Calculated properties

According to r2SCANh, cubic HfW2O8 has a formation energy of -2.7 eV atom⁻¹.